triclinic CdAuO<sub>2</sub> in P-1 was studied in r2SCAN shifted to the HSE06 gap, where its RI at 589 nm (vibration direction 38° from a) equals 2.33, its refractive index for 589 nm light polarised at an angle of 50° to the b-axis equals 2.69 and its refractive index at 589 nm at 11° to the c axis equals 2.75.

Within r2SCAN+rVV10, monoclinic Fr<sub>4</sub>RhO<sub>4</sub> in C2/m is found to have a Bader partial charge averaged over Fr sites of 0.82 e, a Bader partial charge averaged over Rh sites of 1.26 e and a Bader partial charge averaged over O sites of -1.13 e.

tetragonal La<sub>2</sub>IrPt<sub>3</sub>Si<sub>4</sub> in P-4m2 was studied in r²SCAN, where its modulus of rigidity equals 57.0 GPa, its E-modulus equals 152 GPa, its Poisson's ratio σ equals 0.34, its crystallographic density D<sub>x</sub> equals 10.8 g/cm³, its modulus of hydrostatic compression equals 155 GPa and its universal anisotropy index A^U equals 1.8.

Within r²SCAN, tetragonal ordered TaGa<sub>1.5</sub>Al<sub>1.5</sub> in P-4m2 is found to have a Ta 5d PDOS at E<sub>F</sub> (states/eV/Ta atom) of 0.40, a Ga 4s PDOS at E<sub>F</sub> (states/eV/Ga atom) of 0.002, a Ga 4p PDOS at E<sub>F</sub> (states/eV/Ga atom) of 0.048 and an Al 3p PDOS at E<sub>F</sub> (states/eV/Al atom) of 0.023.

Within r²SCAN, monoclinic PtAu<sub>2</sub>Zn<sub>3</sub> in C2/c is found to have an imaginary part of the dielectric constant due to interband transitions at 3 eV of 12 and an imaginary part of the dielectric constant due to interband transitions at 5 eV of 5.7.

La3Co2Ga4 in C2/m was studied in r²SCAN, where its volume scaling exponent of the magnetic moment equals 1.52 and its modulus of hydrostatic compression equals 60.8 GPa.

tetragonal Y<sub>5</sub>Co<sub>2</sub>Te in I4/mcm was studied in r²SCAN, where its Y 4d PDOS per atom integrated over occupied states equals 2.2, its mean energy of the filled yttrium 4d states measured from the Fermi level equals -1.60 eV, its Co 3d PDOS per atom integrated over occupied states equals 7.8, its mean energy of the filled cobalt 3d states measured from the Fermi level equals -1.76 eV, its Te 5s PDOS per atom integrated over occupied states equals 1.6 and its mean energy of the filled tellurium 5s states measured from the Fermi level equals -12.56 eV.

orthorhombic K<sub>2</sub>SrTiO<sub>4</sub> in Pmn2<sub>1</sub> was studied in r²SCAN, where its ΔE(VB1–VB2) equals 0.00 eV.

orthorhombic Zr<sub>6</sub>TaZn<sub>5</sub> in Immm was studied in r²SCAN, where its worst-axis ρ<sub>0λ</sub> equals 18.4 ×10⁻¹⁶ Ω m².

tetragonal ScPaTi<sub>2</sub>O<sub>8</sub> in I-4 was studied in r²SCAN, where its average atomic basin volume of scandium from Bader analysis equals 8.4 Å^3, its average atomic basin volume of protactinium from Bader analysis equals 14.3 Å^3, its average atomic basin volume of titanium from Bader analysis equals 7.4 Å^3 and its average atomic basin volume of oxygen from Bader analysis equals 12.2 Å^3.

Within r²SCAN, WMn2B in Cmcm is found to have a nearest-neighbour Mn–B distance of 2.14 Å and a nearest-neighbour W–B distance of 2.36 Å.

Within r²SCAN, Nb4SnC2Bi in P-6m2 is found to have a Bader partial charge averaged over Nb sites of 1.29 e, a Bader partial charge averaged over Sn sites of -0.69 e, a Bader partial charge averaged over C sites of -1.89 e and a Bader partial charge averaged over Bi sites of -0.68 e.

triclinic AgPd(IO<sub>3</sub>)<sub>3</sub> in P-1 was studied in r²SCAN, where its ΔE(VB1–VB2) equals 0.00 eV.

orthorhombic Y<sub>2</sub>BiWO<sub>8</sub> in Cmmm was studied in r²SCAN, where its W 5d PDOS per atom integrated over occupied states equals 3.0, its mean energy of the filled tungsten 5d states measured from the Fermi level equals -4.92 eV, its O 2p PDOS per atom integrated over occupied states equals 4.9 and its mean energy of the filled oxygen 2p states measured from the Fermi level equals -2.92 eV.

Within r²SCAN, TiPdAu2 in Pmmn is found to have a mean atomic volume of 16 Å³ per atom.

Within r²SCAN, tetragonal LaNiPdSnSb in P4/nmm is found to have a worst-axis ρ<sub>0λ</sub> of 23.0 ×10⁻¹⁶ Ω m².